Computed values

N-on-O substitution near the SiO2/polar Al0.25Ga0.75N interfaces (interface 1, a-SiO2 on the metal face of Al0.25Ga0.75N(0001), 1.1 Å into the SiO2, Al/Si coordination 1/1) was studied in DFT-HSE06 (remark: one site in one model; one charge is only metastable; this method missed its lab check; includes rebonding), where its defect transition level above the valence band of Al0.25Ga0.75N for charge +3 → +2, without lattice relaxation after the transition equals 1.41 eV, its energy gained by relaxing the defect in charge state +2 from the geometry of charge state +3 equals 1.59 eV and its ΔQ = (Σ m_i ΔR_i²)^½ between charge states +3 and +2 equals 8.0 amu^½ Å. Within DFT-HSE06, O_i near the Al2O3/Al0.25Ga0.75N(0001) interface (5.9 Å into the Al0.25Ga0.75N from interface 1, the Ga face, (0001), of Al0.25Ga0.75N against Al2O3, bonded to 1 Al + 3 Ga at charge +2, bonded to 1 Al + 2 Ga at charge -2) (remark: one site in one model; a metastable level; this method missed its lab check; includes rebonding) is found to have a defect transition level above the valence band of Al0.25Ga0.75N for charge -1 → 0, without lattice relaxation after the transition of 0.74 eV, an energy gained by relaxing the defect in charge state 0 from the geometry of charge state -1 of 2.79 eV and a ΔQ = (Σ m_i ΔR_i²)^½ between charge states 0 and -1 of 9.4 amu^½ Å.